{"compound": "low-density amorphous InGaZnO4 (5.53 g/cm³)", "system": "O atom (of a hydroxyl; neighbours Ga at 1.95 Å (which has 4 O), Zn at 2.07 Å (5 O), Zn at 2.36 Å (5 O); H at 0.968 Å; 0.97 Å from the defect) at interstitial H (charge +1; as a hydroxyl; nearest metals Ga at 2.3 Å, Zn at 2.6 Å, Zn at 2.9 Å, Zn at 3.6 Å and Zn at 3.6 Å)", "method": "r²SCAN with half a core hole", "remark": "such values missed their lab check; a learned potential made the glass; includes a lasting rearrangement of the glass", "shift of the onset of the O K-edge absorption (relative to the same atom without the defect) [eV]": 2.16, "shift of the centroid of the O K-edge absorption (relative to the same atom without the defect) [eV]": 1.09}